Computed values

LAK predicts that Mg2Hg4Te3Se3 (P1) (remark: doubtful: it includes the strain energy of another functional's geometry) has an energy of mixing from MgHg2Te3 and MgHg2Se3 in the Imm2 structure of 23.16 meV/atom.